- ordered TiCoNiGa$_{0.5}$Al$_{0.5}$ (P$\bar{4}$m2, No. 115), Co$_\text{Ti}^{×}$ (site 2 of 2), 32-atom cell, from the pure elements: r²SCAN formation energy E$_{f}$ 2.2 eV
- stannite SnHgCu$_{2}$Se$_{4}$, Au$_\text{Cu}$, 1 in 8: LDA computed energy gap between occupied and unoccupied states 0.000 eV
- Li2PtO3 (C2/m): r²SCAN formation energy -1.5 eV atom⁻¹
- TaHf$_{2}$SSe$_{5}$, Bi$_\text{Ta}$ in a sheet, 1 in 5: r²SCAN (remark: doubtful) ΔE$_{sub}$ 1.6 eV
- Ta$_{2}$Ba$_{4}$O$_{9}$ (P6$_{3}$/m, No. 176): r²SCAN formation energy -3.2 eV atom⁻¹
- NbTi$_{3}$Zr$_{2}$N$_{6}$ (Pm, No. 6): HSE06 N(E) within ~0.4 eV of E$_{F}$ 0.318 states/eV per atom
- AuNiTe$_{4}$ (P2/m, No. 10), Al$_\text{Au}$, 1 in 4: GGA-PBEsol N(E) within ~0.4 eV of E$_{F}$ 0.518 states/eV per atom
- Tl3SeF (P21/m), (010) surface, 8.5 Å film: HSE06 computed energy gap 2.3 eV